compound, symmetry, case, method, remark, calculated VBM–CBM gap [eV]
tantalum niobium tungsten silicide TaNbWSi6, Fmm2, "(100) face, 4.6 Å thick layer", HSE03, -, 0.00
palladium platinum antimonide PdPtSb2, P-3m1, "(10-10) face, 3.6 Å thick layer", r²SCAN, -, 0.00
K2MgZrSe4, P2/m, -, PBEsol0, -, 2.28
dysprosium iron silicide DyFe4Si2, P4_2/mnm, "(100) face, 10.4 Å thick layer", PBEsol+DMFT, 4f levels left out, 0.00
intermetallic BaSr4Ca (101) surface, P4/mmm, 13.3 Å thick layer, r²SCAN, -, 0.00
strontium lanthanum iridium germanide SrLaIr2Ge4, Amm2, "(010) face, 6.6 Å thick layer", HSE06, -, 0.00
K2NaNbSe4, I-42m, -, HISS, -, 2.71
gold thallium sulfide AuTlS2, P4/mbm, "(100) face, 11.1 Å thick layer", r²SCAN, -, 0.23